- ReFe3Si4 [P4/mmm]: r2SCAN net moment 0.00 μB/atom
- 2H-MoSe2: optB86b-vdW net moment 0.00 μB/atom
- Gd2SiB [Amm2]: r2SCAN net moment 0.00 μB/atom
- K2In2BiAs [P4mm]: r2SCAN+rVV10 net moment 0.00 μB/atom
- Ca2Ru2O7 [Ima2]: r2SCAN net moment 0.00 μB/atom
- Mg10N [P-3m1]: r2SCAN net moment 0.00 μB/atom
- BaB2C8 [Amm2]: HSE06 net moment 0.00 μB/atom
- AgNi4F12 [Pnnn]: r2SCAN (remark: the magnetic order is undecided) net moment 0.06 μB/atom
- LiNbRhIn [F-43m]: r2SCAN net moment 0.00 μB/atom
- CuAu4Sn [R3]: r2SCAN net moment 0.00 μB/atom
- LiMg4HgSi [P4/mmm]: r2SCAN net moment 0.00 μB/atom
- (BF3)(PF3) [P212121]: r2SCAN+rVV10 net moment 0.00 μB/atom